near-interfacial O_i defect in an a-La2O3/a-SiO2 stack, 2.0 Å into the amorphous SiO2 from interface 1, bonded to 1 La + 1 O + 1 Si at charge 0, bonded to 2 Si at charge -2 by TASK (remark: one site in one model; a metastable level in HSE06; the defect moves or rebonds away from this site; not converged with the cell's size; its depth differs with its charge; the same calculation in HSE06 missed its lab check) → E(0/-1) − EV, with EV of amorphous La2O3 1.06 eV
missing O atom with H added, near the boundary of amorphous La2O3 on amorphous HfO2, 0.5 Å from interface 1 on the amorphous HfO2 side by TASK (remark: one site in one model; one charge is only metastable; the glass itself may hold the carrier; the passivant doesn't stay bonded at the defect; includes a wider rearrangement of the stack; the same calculation in HSE06 missed its lab check) → E(+2/+1) − EV, with EV of amorphous La2O3 -0.12 eV